First-principles data

PBE run on LaCu₂InO₄ (#12) finished: shortest distance between two atoms = 1.821 Å
PBEsol run on ZnCdHfSnO₆ (#146) finished: energy of mixing from Zn2HfSnO6 and Cd2HfSnO6 in the R3 structure = 15.05 meV/atom, hole mass (harmonic mean over directions) = 2.119 m_e
PBE run on ordered GaP₀.₂As₀.₈ (#160), (11-20) facet, 8.1 Å film finished: mean distance to the nearest neighbour = 2.435 Å, distance between the film's outermost nuclei = 6.646 Å, shortest distance between two atoms = 2.348 Å
LDA+U run on vanadium oxymonochloride (#59), freestanding sheet, 1 layer finished: largest spin moment on one atom = 1.853 μB
PBEsol run on molybdenum monophosphide (#156), S_P defect, under -0.8% of biaxial strain in the (0001) plane, 1 in 18 finished: density of states within about 0.4 eV of the Fermi level = 0.374 states/eV per atom
PBEsol+D3(BJ) run on indium monoantimonide, slab cut parallel to the (110) plane, about 14 Å thick, with As for the outermost Sb finished: electron affinity = 4.01 eV
PBE+D3(BJ) run on ordered InSe₀.₅S₀.₅ (#8) finished: lattice constant a = 6.861 Å, lattice constant b = 3.961 Å, lattice constant c = 8.483 Å, density = 5.095 g/cm³, mean distance to the nearest neighbour = 2.598 Å, mean distance from Se to its 3 nearest neighbours = 2.640 Å
r2SCAN+D3(BJ) run on TaMoSe₄ (#8), freestanding sheet, 2 layers finished: cleavage energy = 0.50 J/m2
PBE run on aluminium orthophosphate (#4), (0 0 1) facet, 9.0 Å film finished: electron affinity = 4.07 eV
PBE run on TaRu2Al (P4/mmm), (110) surface, 4.4 Å film finished: surface energy = 2.35 J/m2
rVV10 run on PtMo₃Se₈ (#25) finished: volume = 21.8 Å³/atom
SCAN run on Hf₃Si₃P₈ (#5), neutral P_Si defect (4-fold site), 28-atom cell finished: calculated gap between filled and empty levels = 0.000 eV
LDA run on yttrium monoselenide (#139), under -2% of biaxial strain in the (001) plane finished: density of states within about 0.4 eV of the Fermi level = 0.469 states/eV per atom
SevenNet-l3i5 (machine-learned potential) run on L12 AgPt₃ (#221) finished: formation energy = 0.03 eV/atom
r²SCAN run on HfTaN₂ (#187) (remark: doubtful: it includes the strain energy of another functional's geometry) finished: formation energy = -1.58 eV/atom
MACE-MPA-0 (machine-learned potential) run on Sr2NiMoO6 (I4/m), (100) surface, 11.1 Å film (remark: not the ground state) finished: surface energy = 1.00 J/m2